First-principles data

Compound  Symmetry  Functional  Magnetization M [μB/atom]
AlSeCl  P2₁/c  r2SCAN+rVV10  0.00
BaCrO₂  P4/mmm  r²SCAN  0.00